First-principles data

We ran r2SCAN+rVV10 with HSE06 band edges on Pd$_{3}$S(001) (Cmcm) on a Ca$_{2}$Ga$_{2}$O$_{5}$(010) (Ima2) substrate (remark: this method failed a lab check: a barrier's change between two metals on one substrate) and found that its n-type barrier height is 1.65 eV and its p-type barrier height is 2.35 eV.

We ran r2SCAN with HSE06 band edges on Ti$_{3}$Pt$_{5}$/BP(001) (remark: this method failed its lab check) and found that its n-type barrier height is 1.15 eV and its p-type barrier height is 0.80 eV.

Experimentally, C on HfO2 has a Schottky barrier for electrons of 2.05 eV (graphene contact). Experimentally, the interface of C with HfO2 has a valence band offset of 2.6 eV (C's edge is the higher, 120 C ALD film on H-terminated diamond). When P63/mmc C(0001) on Fm-3m HfO2(111) is calculated with r2SCAN+rVV10 with HSE06 band edges (remark: this method failed a lab check: a barrier's change between two metals on one substrate), the n-type barrier height is 1.83 eV and the p-type barrier height is 3.60 eV.

We ran r2SCAN with HSE06 band edges on LaZn/β-Ga$_{2}$O$_{3}$(100) (remark: this method failed its lab check) and found that its n-type barrier height is 0.01 eV and its p-type barrier height is 4.18 eV.

We ran r2SCAN with hybrid band edges on the La$_{0.7}$Al$_{0.3}$O$_{1.5}$/single-layer WS$_{2}$ interface (remark: a learned potential made the glass; this method failed its lab check) and found that its ΔE$_{c}$ (insulator relative to the semiconductor) is 3.271 eV and its ΔE$_{v}$ (barrier for holes) is 0.147 eV.

When TaB$_{2}$(10$\bar{1}$2) (P6/mmm) on a CaS(100) (Fm$\bar{3}$m) substrate is calculated with r2SCAN+rVV10 with HSE06 band edges (remark: this method failed a lab check: a barrier's change between two metals on one substrate), the n-type barrier height is 0.61 eV and the p-type barrier height is 2.78 eV.

We ran r2SCAN+rVV10 with HSE06 band edges on I-42m V3S(110) on Pm-3m KMgH3(110) (remark: this method failed a lab check: a barrier's change between two metals on one substrate) and found that its n-type barrier height is 0.51 eV and its p-type barrier height is 3.11 eV.

We ran r2SCAN+rVV10 with HSE06 band edges on Fd-3m YIr2(111) on P42/mnm MgF2(101) (remark: this method failed a lab check: a barrier's change between two metals on one substrate) and found that its n-type barrier height is 2.41 eV and its p-type barrier height is 7.22 eV.

We ran r2SCAN with HSE06 band edges on Ag/β-Ga$_{2}$O$_{3}$(100) (remark: this method failed its lab check) and found that its n-type barrier height is 0.32 eV and its p-type barrier height is 3.87 eV.

We ran r2SCAN+rVV10 with HSE06 band edges on VH$_{2}$(110) (Fm$\bar{3}$m) on a Sr$_{2}$ZnN$_{2}$(001) (I4/mmm) substrate (remark: this method failed a lab check: a barrier's change between two metals on one substrate) and found that its n-type barrier height is 0.44 eV and its p-type barrier height is 1.19 eV.

When Mg-terminated cubic perovskite-structured KMgF$_{3}$(001) covered by Sb(0001) is calculated with r2SCAN+rVV10 with HSE06 band edges, the n-type barrier height is 5.33 eV.

When AuZn/diamond(100) is calculated with r2SCAN with HSE06 band edges (remark: this method failed its lab check), the n-type barrier height is 4.72 eV and the p-type barrier height is 0.58 eV.

We ran DFT-HSE06 on Se_Si at the C54-TiSi$_{2}$(311)/Si(111) interface (1.3×10¹⁴ atoms/cm²) (remark: an idealized interface; the same calculation in r2SCAN failed its lab check) and found that its n-type SBH is 0.40 eV and its φ$_{B}$,p is 0.75 eV.

When ZrTe$_{3}$/In$_{2}$AsP(001) is calculated with r2SCAN with HSE06 band edges (remark: this method failed its lab check), the n-type barrier height is -0.17 eV and the p-type barrier height is 0.92 eV.

When Sb(0001) on Al2O3(100) (β-gallia structure) is calculated with r2SCAN+rVV10 with HSE06 band edges, the n-type barrier height is 3.09 eV.

When Hf-terminated orthorhombic perovskite-structured SrHfO$_{3}$(101) covered by Mo(110) is calculated with r2SCAN+rVV10 with HSE06 band edges, the n-type barrier height is 1.99 eV.

When Hf$_{2}$Ga$_{3}$/AlN(000$\bar{1}$) is calculated with r2SCAN with HSE06 band edges (remark: this method failed its lab check), the n-type barrier height is 2.92 eV and the p-type barrier height is 2.69 eV.

When NiSb(10$\bar{1}$1) (P6$_{3}$/mmc) on a SiC$_{2}$N$_{4}$(110) (Pn$\bar{3}$m) substrate is calculated with r2SCAN+rVV10 with HSE06 band edges (remark: this method failed a lab check: a barrier's change between two metals on one substrate), the n-type barrier height is 3.36 eV and the p-type barrier height is 2.20 eV.

We ran r2SCAN with HSE06 band edges on Ba on N-terminated diamond(110) (remark: this method failed its lab check) and found that its n-type barrier height is 2.41 eV and its p-type barrier height is 2.88 eV.

When Mo$_{2}$S$_{3}$/GaSb(110) is calculated with r2SCAN with HSE06 band edges (remark: this method failed its lab check), the n-type barrier height is 0.58 eV and the p-type barrier height is -0.05 eV.

When HoTl(100) (Pm$\bar{3}$m) on a Cu$_{2}$ZnGeTe$_{4}$(001) (I$\bar{4}$) substrate is calculated with r2SCAN+rVV10 with HSE06 band edges (remark: this method failed a lab check: a barrier's change between two metals on one substrate; 4f levels left out), the n-type barrier height is -0.06 eV and the p-type barrier height is 0.45 eV.

We ran r2SCAN with HSE06 band edges on Zr$_{3}$Au/diamond(100) (remark: this method failed its lab check) and found that its n-type barrier height is 4.08 eV and its p-type barrier height is 1.22 eV.

We ran r2SCAN+rVV10 with HSE06 band edges on CoAl(110) on LaAlO3(11−20) (rhombohedral perovskite structure) and found that its n-type barrier height is 1.57 eV.

We ran r2SCAN+rVV10 with HSE06 band edges on NiGe(101) (Pnma) on an InSe(0001) (P6$_{3}$/mmc) substrate (remark: this method failed a lab check: a barrier's change between two metals on one substrate) and found that its n-type barrier height is 0.27 eV and its p-type barrier height is 0.85 eV.